First-principles data

According to vdW-DF3-opt1, the Cd_Ga defect (next to 4 Sb) in triclinic Ga7P2As2Sb3 (P1, no. 1) (1 in every 14 substituted) (remark: doubtful: it includes the strain energy of another functional's geometry) has a substitution energy of 0.74 eV. According to r²SCAN, a trigonal AgMnSe2(11-20) slab (P-3m1, no. 164) (film thickness 3.8 Å) has a mean distance to the nearest neighbour of 2.547 Å, a distance between the film's outermost nuclei of 2.426 Å and a shortest distance between two atoms of 2.483 Å. At the r²SCAN level, the Li_Ga defect (site 2 of 2) in rhombohedral Mn4Co8Ga3Al (R-3m, no. 166) (1 in every 9 substituted) shows a density of states within about 0.4 eV of the Fermi level of 0.840 states/eV per atom, a spin polarisation near the Fermi level of 2.26 %, a net spin moment of the cell of 52.99 μB and a largest spin moment on one atom of 3.006 μB. At the SevenNet-l3i5 (machine-learned potential) level, trigonal Co2AgCu (P3m1, no. 156) shows a shear modulus (Hill average) of 45.98 GPa, a Young's modulus (Hill average) of 125.7 GPa, an elastic constant C11 of 238.8 GPa, an elastic constant C12 of 151.0 GPa, an elastic constant C13 of 92.83 GPa and an elastic constant C33 of 264.4 GPa. At the r²SCAN level, the Sb_Sr^{0} defect in tetragonal Sr2PdPt3Sb4 (P-4m2, no. 115) (30-atom supercell, referenced to the pure elements) shows a defect formation energy of 3.07 eV. According to r²SCAN, the W_Mo^{0} defect (site 1 of 2) in a sheet of W3Mo2S10 (supercell size: 30 atoms) has an electron affinity of 4.17 eV. At the PBEsol level, the N_O defect (site 2 of 3) in monoclinic BaWO4 (P21/m, no. 11) (1 in every 16 substituted) shows a net spin moment of the cell of 1 μB and a largest spin moment on one atom of 0.398 μB. At the BEEF-vdW level, a (010)-oriented film of IrCo (~8 Å slab cut parallel to {0001} of the hexagonal parent structure, with Pt occupying the outermost Co sites) shows a density of states within about 0.2 eV of the Fermi level of 1.254 states/eV per atom, a spin polarisation near the Fermi level of -0.50 % and a largest spin moment on one atom of 1.433 μB. According to HSEsol, a rhombohedral CaAu2Al(11-20) slab (R-3m, no. 166) (film thickness 8.9 Å) has a calculated band gap of 0.00 eV. According to mBEEF, trigonal CdI2 (P-3m1, no. 164) (remark: doubtful: it includes the strain energy of another functional's geometry) has an energy of formation of -0.74 eV per atom. Experiment gives CdI2 (hexagonal) a formation enthalpy of -203.3 kJ/mol (298 K). At the HSE06 level, a monoclinic CsMgInAs2(010) slab (C2/m, no. 12) (film thickness 8.8 Å) shows an electron affinity of 2.79 eV. At the OFR2 level, a neutral Pt vacancy (site 1 of 4) in MgPt9Al2 (P4/mmm) (48-atom cell, from the pure elements) (remark: doubtful: it includes the strain energy of another functional's geometry) shows a defect formation energy of 1.96 eV.